formula & space group & system & functional & remark & result \\
\hline
MgCu2V2O8 & C2/m & fluorine substitutional on oxygen (next to 2 Cu and 1 V), site fraction 1/16 & DFT-PBEsol & not the ground state & density of states within about 0.4 eV of the Fermi level 0.235 states/eV per atom; spin polarisation near the Fermi level -56.70 %; net spin moment of the cell 2.96 μB; largest spin moment on one atom 0.507 μB \\
Nb3VTe8 & R-3m & nanosheet, 1L nanosheet & rVV10 & not the ground state & mean distance to the nearest neighbour 2.801 Å; height between the outermost atoms 3.726 Å; lattice constant a 7.439 Å \\